Computed values

reaction Mo((CH3)3CN)2(N(CH3)2)2* → Mo((CH3)3CN)(N(CH3)2)2* + (CH3)3CN* on Mo(110) precovered with 4.6 O per nm², 1.75 nm² of surface per periodic cell | harmonic transition-state theory on optB88-vdW//rev-vdW-DF2 (remark: the same calculation in rev-vdW-DF2 missed its lab check on clean surfaces' barriers; may be too fast, as any rise to the separated fragments isn't counted) | log10 k_fwd (s⁻¹) at 200 °C 8.1 | log10 k_fwd (s⁻¹) at 300 °C 9.0 | log10 k_fwd (s⁻¹) at 400 °C 9.6 | base-10 logarithm of the reaction probability per incident gas molecule at 300 °C, if not blocked by the layer 0.0
reaction Ti(N(CH3)2)4* → Ti(CH3NCH2)(N(CH3)2)3* + H* on Si-terminated C49-TiSi2(021) (axes a < c < b) | harmonic transition-state theory on RPBE//rev-vdW-DF2 (remark: the reactant is unbound in this method, so this means little) | log10 k_fwd (s⁻¹) at 200 °C 2.9 | log10 k_fwd (s⁻¹) at 300 °C 4.7 | log10 k_fwd (s⁻¹) at 400 °C 6.0
surface reaction CH3C(CH2)(CH3)N(ads) → CH3C(CH2)CH3(ads) + N(ads) on the Mo/N termination of β-Mo2N(001) | harmonic transition-state theory on RPBE//rev-vdW-DF2 | log10 k_fwd (s⁻¹) at 200 °C 6.4 | log10 k_fwd (s⁻¹) at 300 °C 7.8 | log10 k_fwd (s⁻¹) at 400 °C 8.7 | lg(k_rev/s⁻¹) at 300 °C, site-normalised, unit coverages 4.2
surface dissociation step CH3NH2* + * → CH3NH* + H* on Al/Ni-terminated NiAl(110) | harmonic transition-state theory on optB88-vdW//rev-vdW-DF2 (remark: the same calculation in rev-vdW-DF2 missed its lab check on barriers) | log10 k_fwd (s⁻¹) at 200 °C 3.5 | log10 k_fwd (s⁻¹) at 300 °C 5.2 | log10 k_fwd (s⁻¹) at 400 °C 6.4 | lg(k_rev/s⁻¹) at 300 °C, site-normalised, unit coverages 6.6 | log10 γ at 300 °C, γ = reaction probability per gas-surface collision -2.3
Al–Cl bond scission of AlCl* to Al* + Cl* over Ru(0001) | harmonic transition-state theory on optB88-vdW//rev-vdW-DF2 (remark: the same calculation in rev-vdW-DF2 missed its lab check on barriers) | log10 k_fwd (s⁻¹) at 200 °C 5.7 | log10 k_fwd (s⁻¹) at 300 °C 6.8 | log10 k_fwd (s⁻¹) at 400 °C 7.6 | lg(k_rev/s⁻¹) at 300 °C, site-normalised, unit coverages 9.4 | log10 γ at 300 °C, γ = reaction probability per gas-surface collision 0.0
cyclo[CCHCHCHCH](ads) → CHCHCHCHC(ads) on Co(0001) | harmonic transition-state theory on optB88-vdW//rev-vdW-DF2 (remark: the same calculation in rev-vdW-DF2 missed its lab check on barriers) | log10 k_fwd (s⁻¹) at 200 °C 7.9 | log10 k_fwd (s⁻¹) at 300 °C 8.7 | log10 k_fwd (s⁻¹) at 400 °C 9.3 | lg(k_rev/s⁻¹) at 300 °C 4.5
surface reaction Al(CH3)3Br(ads) + TaBr4(ads) → Al(CH3)2Br(ads) + Ta(CH3)Br4(ads) on Al-terminated Al3Ta(110) | harmonic transition-state theory on r2SCAN+rVV10//rev-vdW-DF2 (remark: the same calculation in rev-vdW-DF2 missed its lab check on barriers; only an estimate, as no saddle converged; further bonds break past the saddle) | log10 of the forward rate constant in s⁻¹ at 200 °C, per site at unit coverages -7.9 | log10 of the forward rate constant in s⁻¹ at 300 °C, per site at unit coverages -4.4 | log10 of the forward rate constant in s⁻¹ at 400 °C, per site at unit coverages -1.9 | lg(k_rev/s⁻¹) at 300 °C, site-normalised, unit coverages -2.9
dissociation of adsorbed SiH3F into SiH3* and F* on Si-terminated NbSi2(10-12) | harmonic transition-state theory on r2SCAN+rVV10//rev-vdW-DF2 (remark: the same calculation in rev-vdW-DF2 missed its lab check on barriers) | log10 k_fwd (s⁻¹) at 200 °C 6.5 | log10 k_fwd (s⁻¹) at 300 °C 7.6 | log10 k_fwd (s⁻¹) at 400 °C 8.3 | lg(k_rev/s⁻¹) at 300 °C, site-normalised, unit coverages 6.2 | log10 γ at 300 °C, γ = reaction probability per gas-surface collision -0.2
*CF3CHCHC(CF3)O → *CF3CCHC(CF3)O + *H on theta-CuAl2(001) (Al-terminated) | harmonic transition-state theory on RPBE//rev-vdW-DF2 | log10 k_fwd (s⁻¹) at 200 °C -0.5 | log10 k_fwd (s⁻¹) at 300 °C 2.0 | log10 k_fwd (s⁻¹) at 400 °C 3.8 | log10 γ at 300 °C, γ = reaction probability per gas-surface collision -2.1
dissociation of adsorbed HCHO into CH2* and O* on Al-terminated Al3Ti(110) | harmonic transition-state theory on RPBE//rev-vdW-DF2 | log10 k_fwd (s⁻¹) at 200 °C 8.7 | log10 k_fwd (s⁻¹) at 300 °C 9.6 | log10 k_fwd (s⁻¹) at 400 °C 10.1 | lg(k_rev/s⁻¹) at 300 °C, site-normalised, unit coverages -6.1 | log10 γ at 300 °C, γ = reaction probability per gas-surface collision -1.3
surface reaction CuO(hfac)(ads) → CuO(ads) + hfac(ads) on Cu(111), hfac: hexafluoroacetylacetonate | harmonic transition-state theory on r2SCAN+rVV10//rev-vdW-DF2 (remark: the same calculation in rev-vdW-DF2 missed its lab check on barriers) | log10 k_fwd (s⁻¹) at 200 °C 3.1 | log10 k_fwd (s⁻¹) at 300 °C 4.8 | log10 k_fwd (s⁻¹) at 400 °C 6.1 | lg(k_rev/s⁻¹) at 300 °C, site-normalised, unit coverages 11.1
the reaction cyclo[C(CO)CHCHCHCH]* → cyclo[CCHCHCHCH]* + CO* on Rh(211) | harmonic transition-state theory on rev-vdW-DF2 (remark: this method missed its lab check on barriers) | log10 k_fwd (s⁻¹) at 200 °C 6.5 | log10 k_fwd (s⁻¹) at 300 °C 7.8 | log10 k_fwd (s⁻¹) at 400 °C 8.7 | lg(k_rev/s⁻¹) at 300 °C, site-normalised, unit coverages 0.1 | log10 γ at 300 °C, γ = reaction probability per gas-surface collision 0.0
dissociation of SiIN(C(CH3)(NCH(CH3)2))(CH(CH3)2)* into iPr-amd* and SiI* on Si-terminated NiSi2(111), iPr-amd: N,N'-diisopropylacetamidinate | harmonic transition-state theory on RPBE//rev-vdW-DF2 (remark: the surface itself rearranges; a lower path, on which other bonds change too, may exist) | log10 k_fwd (s⁻¹) at 200 °C 3.6 | log10 k_fwd (s⁻¹) at 300 °C 5.3 | log10 k_fwd (s⁻¹) at 400 °C 6.5 | lg(k_rev/s⁻¹) at 300 °C, site-normalised, unit coverages 2.4
dissociation of adsorbed SiCl2I2 into SiCl2I* and I* on Si-terminated t-WSi2(112) (tetragonal) | harmonic transition-state theory on r2SCAN+rVV10//rev-vdW-DF2 (remark: the same calculation in rev-vdW-DF2 missed its lab check on barriers; an adsorbate has partly split) | log10 k_fwd (s⁻¹) at 200 °C 11.7 | log10 k_fwd (s⁻¹) at 300 °C 11.7 | log10 k_fwd (s⁻¹) at 400 °C 11.8
reaction Ir(CH2CHCHCH2)(Cp)* + O* → Ir(Cp)* + CH2CHCHCH2O* on Ir(211) | harmonic transition-state theory on rev-vdW-DF2 (remark: this method missed its lab check on barriers; the barrier may be far too high, as the path may not begin at the reactant's lowest pose; only an estimate, as no saddle converged) | log10 of the forward rate constant in s⁻¹ at 200 °C, per site at unit coverages -10.0 | log10 of the forward rate constant in s⁻¹ at 300 °C, per site at unit coverages -5.6 | log10 of the forward rate constant in s⁻¹ at 400 °C, per site at unit coverages -2.6 | lg(k_rev/s⁻¹) at 300 °C, site-normalised, unit coverages -14.5
reaction CH2C(C)CH* → CH2CC* + CH* on Al-terminated RuAl(100) precovered with 1.9 tmm per nm², 1.07 nm² cell, tmm: trimethylenemethane | harmonic transition-state theory on RPBE//rev-vdW-DF2 (remark: the barrier may be far too high, as the path may not begin at the reactant's lowest pose) | log10 k_fwd (s⁻¹) at 200 °C -2.4 | log10 k_fwd (s⁻¹) at 300 °C 0.3 | log10 k_fwd (s⁻¹) at 400 °C 2.3 | lg(k_rev/s⁻¹) at 300 °C, site-normalised, unit coverages 0.6
surface dissociation step CH3O* + * → HCHO* + H* on N/Ti-terminated TiN(100) | harmonic transition-state theory on RPBE//rev-vdW-DF2 | log10 k_fwd (s⁻¹) at 200 °C -8.0 | log10 k_fwd (s⁻¹) at 300 °C -4.6 | log10 k_fwd (s⁻¹) at 400 °C -2.3 | lg(k_rev/s⁻¹) at 300 °C, site-normalised, unit coverages 7.8
surface dissociation step AlHF* + * → AlF* + H* on Al/Rh-terminated RhAl(110) | harmonic transition-state theory on rev-vdW-DF2 (remark: this method missed its lab check on barriers; a bond is so stretched that an adsorbate may be little more than its pieces) | log10 k_fwd (s⁻¹) at 200 °C 13.0 | log10 k_fwd (s⁻¹) at 300 °C 13.1 | log10 k_fwd (s⁻¹) at 400 °C 13.1
the reaction CH3CHCH3* → CH3CCH3* + H* on Co/Si-terminated CoSi(100) | harmonic transition-state theory on r2SCAN+rVV10//rev-vdW-DF2 (remark: the same calculation in rev-vdW-DF2 missed its lab check on barriers; the slab's lower magnetic state isn't used) | log10 k_fwd (s⁻¹) at 200 °C 8.0 | log10 k_fwd (s⁻¹) at 300 °C 8.9 | log10 k_fwd (s⁻¹) at 400 °C 9.5 | lg(k_rev/s⁻¹) at 300 °C, site-normalised, unit coverages 10.4
dissociation of adsorbed CH3CH into CH2CH* and H* on Si-terminated t-MoSi2(112) (tetragonal) | harmonic transition-state theory on RPBE//rev-vdW-DF2 | log10 k_fwd (s⁻¹) at 200 °C 1.4 | log10 k_fwd (s⁻¹) at 300 °C 3.4 | log10 k_fwd (s⁻¹) at 400 °C 4.9 | lg(k_rev/s⁻¹) at 300 °C, site-normalised, unit coverages 0.5
dissociation of adsorbed CpH into adsorbed Cp and H on Al/Co-terminated CoAl(110) | harmonic transition-state theory on optB88-vdW//rev-vdW-DF2 (remark: the same calculation in rev-vdW-DF2 missed its lab check on barriers) | log10 k_fwd (s⁻¹) at 200 °C 6.4 | log10 k_fwd (s⁻¹) at 300 °C 7.7 | log10 k_fwd (s⁻¹) at 400 °C 8.6 | lg(k_rev/s⁻¹) at 300 °C, site-normalised, unit coverages 5.3 | log10 γ at 300 °C, γ = reaction probability per gas-surface collision 0.0
NO* → N* + O* on Co/Si-terminated CoSi2(110) | harmonic transition-state theory on optB88-vdW//rev-vdW-DF2 (remark: the same calculation in rev-vdW-DF2 missed its lab check on barriers) | log10 k_fwd (s⁻¹) at 200 °C 11.6 | log10 k_fwd (s⁻¹) at 300 °C 11.7 | log10 k_fwd (s⁻¹) at 400 °C 11.7 | lg(k_rev/s⁻¹) at 300 °C, site-normalised, unit coverages -14.1
surface dissociation step CH3C* + * → CH2C* + H* on Ni/Si-terminated NiSi(111) | harmonic transition-state theory on RPBE//rev-vdW-DF2 | log10 k_fwd (s⁻¹) at 200 °C 2.7 | log10 k_fwd (s⁻¹) at 300 °C 4.4 | log10 k_fwd (s⁻¹) at 400 °C 5.7 | lg(k_rev/s⁻¹) at 300 °C, site-normalised, unit coverages 3.2
SiCl3* → SiCl2* + Cl* step on the Si-terminated RhSi(011) slab (MnP prototype, axes b < a < c) | harmonic transition-state theory on RPBE//rev-vdW-DF2 (remark: no saddle, as the path falls straight to the products) | log10 k_fwd (s⁻¹) at 200 °C 13.0 | log10 k_fwd (s⁻¹) at 300 °C 13.1 | log10 k_fwd (s⁻¹) at 400 °C 13.1 | lg(k_rev/s⁻¹) at 300 °C, site-normalised, unit coverages 5.8